hybrid DFT (HSE06) run on BeK4Sb2 (R-3m, No. 166) finished: calculated least direct gap = 1.69 eV
hybrid DFT (HSE06) run on Li2SeCl6 (P-31m) finished: calculated least direct gap = 3.61 eV
hybrid DFT (HSE06) run on IrSrKH6 (F-43m, No. 216) finished: calculated least direct gap = 4.59 eV
hybrid DFT (HSE06) run on spinel Sn2SiN4 finished: calculated least direct gap = 2.93 eV, density = 6.78 g/cm³, energy above competing phases = 406 meV/atom
hybrid DFT (HSE06) run on ZnNa2GeSe4 (I-4, No. 82) finished: calculated least direct gap = 2.65 eV
hybrid DFT (HSE06) run on Cd2As3I (C2/c, No. 15) finished: calculated least direct gap = 1.85 eV, density = 5.84 g/cm³, energy above competing phases = 4 meV/atom
hybrid DFT (HSE06) run on Ti2K3O4F3 (Fmm2, No. 42) finished: calculated least direct gap = 4.42 eV
hybrid DFT (HSE06) run on CsSbO4H4 (C2, No. 5) finished: calculated least direct gap = 4.66 eV, calculated band gap with spin-orbit coupling = 4.23 eV, density = 3.78 g/cm³, energy above competing phases = 21 meV/atom
hybrid DFT (HSE06) run on CuMgBO3 (P21/m) finished: calculated least direct gap = 2.68 eV
hybrid DFT (HSE06) run on SnSe (P213) finished: calculated least direct gap = 0.48 eV [lab value: SnSe (orthorhombic, Pnma): smallest direct gap = 1.2 eV (300 K)]
rev-vdW-DF2 run on InSnSeCl (Pmn21) finished: calculated least direct gap = 0.82 eV
hybrid DFT (HSE06) run on AuYO2 (R-3m, No. 166) finished: calculated least direct gap = 3.58 eV
hybrid DFT (HSE06) run on MgAgF3 (R-3, No. 148) finished: calculated least direct gap = 3.99 eV
hybrid DFT (HSE06) run on Na2HfCl6 (P-31m) finished: calculated least direct gap = 5.56 eV
hybrid DFT (HSE06) run on AgSbSe2 (R-3m) finished: calculated least direct gap = 0.96 eV
DFT (r2SCAN) run on Be2PbK2F8 (R-3m, No. 166) finished: calculated least direct gap = 6.24 eV